DFT-r2SCAN gives Co substituting for Al at the Σ9 (221)[1-10] symmetric tilt grain boundary in CsCl-type NiAl (most stable site, one solute atom per 0.74 nm²) a nearest Ni neighbour distance from the Co solute of 2.32 angstrom, a nearest Al neighbour distance from the Co solute of 2.48 angstrom, a Bader charge of the Co solute of -0.18 e, a m_Hirshfeld of the Co solute of 1.87 μ_B and a V_Voronoi of the Co solute of 12.4 Å³.